According to HSE06, a (010) slab of orthorhombic Ge1 Pt1 S1 [Pca2_1, No. 29] (11.8 Å thick film) has an electron affinity χ of 4.26 eV. According to PBEsol+D3(BJ), a sheet of Sn3S4Se2 [C2/m] (2 layers) has an electron affinity χ of 5.28 eV. According to HSE06, a (010) slab of monoclinic N3 W1 Y1 [C2/m, No. 12] (3.6 Å thick film) has an electron affinity χ of 3.87 eV. At the HISS level, a (010) slab of orthorhombic Al1 As1 Ga1 Sb1 [Pmm2, No. 25] (18.8 Å thick film) shows an electron affinity χ of 3.97 eV. At the r²SCAN+rVV10 level, a (001) slab of orthorhombic In2 O5 Sn1 [Cmcm, No. 63] (10.5 Å thick film) shows an electron affinity χ of 5.37 eV. According to AM05, a (11-20) slab of trigonal Br1 Cu1 I1 Na1 [P3m1, No. 156] (4.3 Å thick film) has an electron affinity χ of 1.80 eV. According to MS1, a (11-20) slab of rhombohedral F6 Ta1 Tl1 [R-3m, No. 166] (3.9 Å thick film) has an electron affinity χ of 3.25 eV. According to HISS, a (010) slab of monoclinic F8 Mg1 Y2 [C2/m, No. 12] (10.5 Å thick film) has an electron affinity χ of 1.51 eV. According to HSE06, a (0001) slab of hexagonal Am1 Cl3 [P6_3/m, No. 176] (8.2 Å thick film) (remark: doubtful) has an electron affinity χ of 5.37 eV. At the GAM level, the (010) surface of Ga2Ti2O7 [P21/c] (14.7 Å film) shows an electron affinity χ of 4.18 eV. At the r²SCAN+rVV10 level, the (100) surface of YBiV2O8 [I-4m2] (7.2 Å film) shows an electron affinity χ of 4.05 eV. According to r²SCAN+D3(BJ)-ATM, a (101) slab of tetragonal Ag1 Bi1 O1 Se1 [P4/nmm, No. 129] (3.7 Å thick film) has an electron affinity χ of 3.25 eV.